DFT results

Compound; Space group; Method; Remark; Result
V3Ti3ScMgN8; Cm, monoclinic; r2SCAN meta-GGA; -; "largest atom-resolved magnetic moment 1.45 μ_B; volume magnetization μ_0M 0.00 T; absolute value of the spin polarization at E_F 0.00 %; energy gain of the FM state over the most stable alternative spin configuration -177 meV per magnetic atom"
MgScCl4; P-3m1; r²SCAN+rVV10; the magnetic order is undecided; "largest atom-resolved magnetic moment 0.52 μ_B; volume magnetization μ_0M 0.00 T; energy gain of the FM state over the most stable alternative spin configuration -1 meV per magnetic atom"
ThMnSiN; P4/nmm; r2SCAN meta-GGA; -; "largest atom-resolved magnetic moment 3.24 μ_B; volume magnetization μ_0M 0.00 T; absolute value of the spin polarization at E_F 0.00 %; energy gain of the FM state over the most stable alternative spin configuration -52 meV per magnetic atom"
FeCoBa4N4; P4/mmm, tetragonal; r2SCAN meta-GGA; the magnetic order is undecided; "largest atom-resolved magnetic moment 2.01 μ_B; volume magnetization μ_0M 0.26 T; absolute value of the spin polarization at E_F 55 %; energy gain of the FM state over the most stable alternative spin configuration 1 meV per magnetic atom"
VSb2Se7; P-1, triclinic; r²SCAN+rVV10; -; "largest atom-resolved magnetic moment 1.22 μ_B; volume magnetization μ_0M 0.00 T"
TiCuO3; Cc, monoclinic; r²SCAN+U; -; "largest atom-resolved magnetic moment 0.70 μ_B; volume magnetization μ_0M 0.00 T; energy gain of the FM state over the most stable alternative spin configuration -8 meV per magnetic atom"
Y5B; Pmmn; r2SCAN meta-GGA; the magnetic order is undecided; "largest atom-resolved magnetic moment 0.41 μ_B; volume magnetization μ_0M 0.18 T; absolute value of the spin polarization at E_F 2 %; energy gain of the FM state over the most stable alternative spin configuration 0.0 meV per magnetic atom"
Fe2AlVO6; Pna21; r²SCAN+U; -; "largest atom-resolved magnetic moment 3.88 μ_B; volume magnetization μ_0M 0.00 T; energy gain of the FM state over the most stable alternative spin configuration -153 meV per magnetic atom"
BaLaCuF7; P-1; r2SCAN meta-GGA; the magnetic order is undecided; "largest atom-resolved magnetic moment 0.77 μ_B; volume magnetization μ_0M 0.00 T; energy gain of the FM state over the most stable alternative spin configuration -0.3 meV per magnetic atom"
Be21Fe4B3; R-3m, rhombohedral; r2SCAN meta-GGA; the magnetic order is undecided; "largest atom-resolved magnetic moment 2.47 μ_B; volume magnetization μ_0M 0.16 T; absolute value of the spin polarization at E_F 3 %; energy gain of the FM state over the most stable alternative spin configuration 15 meV per magnetic atom"
Mo8O21; R-3m, rhombohedral; r²SCAN+U; -; "largest atom-resolved magnetic moment 1.33 μ_B; volume magnetization μ_0M 0.00 T; energy gain of the FM state over the most stable alternative spin configuration -69 meV per magnetic atom"
Ti12Cs23O35; P1, triclinic; r²SCAN+U; the magnetic order is undecided; "largest atom-resolved magnetic moment 0.37 μ_B; volume magnetization μ_0M 0.01 T; energy gain of the FM state over the most stable alternative spin configuration 0.0 meV per magnetic atom"